Calculated properties

With RPBE, we obtain for interstitial-C-containing asymmetric Σ27 GB in bcc Mo, planes (1 -4 1)/(-11 -4 5), misorientation angle 35.4° (site ranked 14 of 67 from the most stable by a learned potential, 0.79 solute atoms per nm²) (remark: not checked against measurements) a segregation energy E_seg, referenced to the lowest-energy site in bulk Mo (negative means segregation is favorable) of -1.35 eV.